Simulation summary

Ag3DyCs2Te4 [Pnma, no. 62] was studied in r2SCAN+rVV10, where its calculated density equals 6.47 g/cm3 and its E_compound − E_competing phases equals 30 meV per atom.
In2Rb2TeS3 [C2/c, no. 15] was studied in r2SCAN+rVV10, where its calculated density equals 4.03 g/cm3, its E_compound − E_competing phases equals 24 meV per atom and its cohesive energy (E_coh) equals 3.42 eV/atom.
Within Boltzmann equation in PET-MAD, on a structure that the potential relaxed and DFT didn't, InCsSb3P [Pnma, no. 62] (temperature: 300) is found to have a κC/(κP + κC) at room temperature (phonon BTE, ML potential) of 5.84 %, a relative contribution of four-phonon processes to the scattering of heat-carrying modes at room temperature, from the Boltzmann transport equation with a machine-learned potential of 14.1 %, a phonon mean free path at which the normalized cumulative κL reaches 0.5 (BTE with an MLFF, T = 300 K) of 14.3 nm, a lattice thermal conductivity κa at room temperature (Boltzmann transport, ML potential) of 0.65 W m⁻¹ K⁻¹, a b-axis lattice thermal conductivity at room temperature (machine-learned interatomic potential, phonon BTE) of 2.74 W m⁻¹ K⁻¹ and a MLIP-based BTE lattice thermal conductivity along c at room temperature of 0.61 W m⁻¹ K⁻¹.
Within phonons alone in r2SCAN, at 300 K, Ni2TcNb5B6 [Cm, no. 8] is found to have an electron λ_mfp (300 K, r2SCAN, any SOC correction applied) of 3.9 nm and a ρph(300 K) of 70.96 μΩ-cm.